DFT results

Crystal & System & Theory & ⁶⁹Ga nuclear quadrupole coupling eQV_zz/h [MHz] & ∫(ρ↑ − ρ↓) dV over the atom's Voronoi cell [electrons] \\
\hline
gallium mononitride & Ga-site K, charge 0, spin 1, about Cs symmetry, nucleus: Ga with 4 N at 1.92 to 1.96 Å, 1.96 Å from the atom with the most spin, mean of 2 alike & r2SCAN on HSE06 geometries & 17.5 & -0.005 \\